the aqueous reaction HF + Si(OH)3(C(SiH3)3) → SiF(OH)3 + SiH3(CH(SiH3)2) (undissociated molecules at 1 mol/L in pure water, no explicit solvent) was studied in ωB97M-V/SMD//B3LYP-D4 (remark: checked against only a few measurements; the continuum hydrates HF too weakly), where its Gibbs energy of reaction at 25 °C equals -120.9 kJ/mol and its electronic energy of reaction equals -103.5 kJ/mol.

Within ωB97M-V/SMD//B3LYP-D4, the aqueous reaction HF + Si(OH)3(CH2SiH3) → SiH3(CH3) + SiF(OH)3 (undissociated molecules at 1 mol/L in pure water, no explicit solvent) (remark: checked against only a few measurements; the continuum hydrates HF too weakly) is found to have a Gibbs energy of reaction at 25 °C of -129.9 kJ/mol and an electronic energy of reaction of -122.9 kJ/mol.

Within DLPNO-CCSD(T)/CBS//B3LYP-D4 plus ωB97M-V/SMD solvation, the aqueous reaction H2SO4 + SiF2(OH)(OSiH3) → SiF2(OH)(OS(O)2(OH)) + SiH3(OH) (undissociated molecules at 1 mol/L in pure water, no explicit solvent) (remark: checked against only a few measurements) is found to have a Gibbs energy of reaction at 25 °C of 40.1 kJ/mol.

Within ωB97M-V/C-PCM//B3LYP-D4, the reaction of HF with Si(SiH3)3(SiH2OH) in water to give SiH2F(OH) and SiH(SiH3)3 (undissociated molecules at 1 mol/L in pure water, no explicit solvent) (remark: checked against only a few measurements) is found to have a Gibbs energy of reaction at 25 °C of -139.7 kJ/mol.

the reaction of Si(NH2)(NHSiH3)3 with H2O2 in water to give NH3 and Si(OOH)(NHSiH3)3 (undissociated molecules at 1 mol/L in pure water, no explicit solvent) was studied in ωB97M-V/C-PCM//B3LYP-D4 (remark: checked against only a few measurements), where its Gibbs energy of reaction at 25 °C equals -38.5 kJ/mol.

the aqueous reaction between H2O2 and the [Si(OH)3(BH3)]⁻ anion yielding H2O and [Si(OH)3(OBH3)]⁻ (undissociated molecules at 1 mol/L in pure water, no explicit solvent) was studied in ωB97M-V/C-PCM//B3LYP-D4 (remark: checked against only a few measurements), where its Gibbs energy of reaction at 25 °C equals -484.6 kJ/mol.

Within LC-ωPBE-D3(BJ)/SMD//B3LYP-D4, the aqueous reaction HF + SiH2(OH)(GeH3) → SiH2F(OH) + GeH4 (undissociated molecules at 1 mol/L in pure water, no explicit solvent) (remark: checked against only a few measurements; the continuum hydrates HF too weakly) is found to have a Gibbs energy of reaction at 25 °C of -126.2 kJ/mol.

the aqueous reaction HF + [In(OH)3(NH2)]⁻ → NH3 + [InF(OH)3]⁻ (undissociated molecules at 1 mol/L in pure water, no explicit solvent) was studied in ωB97M-V/SMD//B3LYP-D4 (remark: checked against only a few measurements; the continuum hydrates HF too weakly; continuum solvation is poor at so high a charge), where its Gibbs energy of reaction at 25 °C equals -96.4 kJ/mol and its electronic energy of reaction equals -98.2 kJ/mol.

HF + Zn(OH)(OGa(OH)2(H2O))(H2O)2 = Ga(OH)3(H2O) + ZnF(OH)(H2O)2 (aqueous, left to right) (undissociated molecules at 1 mol/L in pure water, no explicit solvent) was studied in r2SCAN-D4/SMD//B3LYP-D4 (remark: checked against only a few measurements; the continuum hydrates HF too weakly), where its Gibbs energy of reaction at 25 °C equals 17.7 kJ/mol.

Within r2SCAN-D4/SMD//B3LYP-D4, the transformation of H3PO4 + Si(OH)2(OSiH3)(CH2SiH3) into Si(OH)2(CH2SiH3)(OP(O)(OH)2) + SiH3(OH) with H2O as the solvent (undissociated molecules at 1 mol/L in pure water, no explicit solvent) (remark: checked against only a few measurements) is found to have a Gibbs energy of reaction at 25 °C of 7.4 kJ/mol.

the aqueous reaction H2O2 + SiH(SiH3)2(OSiH3) → H2O + Si(OH)(SiH3)2(OSiH3) (undissociated molecules at 1 mol/L in pure water, no explicit solvent) was studied in ωB97M-V/SMD//B3LYP-D4 (remark: checked against only a few measurements), where its Gibbs energy of reaction at 25 °C equals -431.1 kJ/mol and its electronic energy of reaction equals -448.7 kJ/mol.

Within LC-ωPBE-D3(BJ)/SMD//B3LYP-D4, the reaction of HF with Si(OH)(NHSiH3)3 in water to give SiH3(NH2) and SiF(OH)(NHSiH3)2 (undissociated molecules at 1 mol/L in pure water, no explicit solvent) (remark: checked against only a few measurements; the continuum hydrates HF too weakly) is found to have a Gibbs energy of reaction at 25 °C of -66.6 kJ/mol.

Within ωB97M-V/C-PCM//B3LYP-D4, the aqueous reaction between Sb(OH)2(OSb(OH)2) and H3PO4 that yields P(O)(OH)2(OSb(OH)2) plus Sb(OH)3 (undissociated molecules at 1 mol/L in pure water, no explicit solvent) (remark: checked against only a few measurements) is found to have a Gibbs energy of reaction at 25 °C of -6.6 kJ/mol.

the reaction in water with HF and Nb(O)(OH)2(NHNb(O)(OH)2) as reactants and Nb(O)(OH)2(NH2) and Nb(O)F(OH)2 as products (undissociated molecules at 1 mol/L in pure water, no explicit solvent) was studied in LC-ωPBE-D3(BJ)/SMD//B3LYP-D4 (remark: checked against only a few measurements; the continuum hydrates HF too weakly), where its Gibbs energy of reaction at 25 °C equals -103.8 kJ/mol.

Within LC-ωPBE-D3(BJ)/SMD//B3LYP-D4, the reaction of HF with GeH(OH)(GeH3)2 in water to give GeH4 and GeHF(OH)(GeH3) (undissociated molecules at 1 mol/L in pure water, no explicit solvent) (remark: checked against only a few measurements; the continuum hydrates HF too weakly) is found to have a Gibbs energy of reaction at 25 °C of -45.6 kJ/mol.

Within LC-ωPBE-D3(BJ)/SMD//B3LYP-D4, the transformation of H3PO4 + Ge(OH)3(SGeH3) into P(O)(OH)2(OGe(OH)3) + SH(GeH3) with H2O as the solvent (undissociated molecules at 1 mol/L in pure water, no explicit solvent) (remark: checked against only a few measurements) is found to have a Gibbs energy of reaction at 25 °C of 9.2 kJ/mol.